Crystal	Space group	Case	Method	Result
NiPtSn8	C222	-	GGA-PBEsol	mean density of states in a window of roughly ±0.2 eV centred on E_F 0.367 states/eV per atom
C₂I₄O₂Pt₂	C2/c	at 4 GPa	r2SCAN+D3(BJ)	directionally averaged hole effective mass (harmonic mean) 1.456 m₀
Y₄Ta₂O₁₁	P1̄	-	r²SCAN	volume per atom 12.6 Å³/atom
Ir₈Ge	I4/mmm	-	GFN1-xTB (tight binding)	volume per atom 13.7 Å³/atom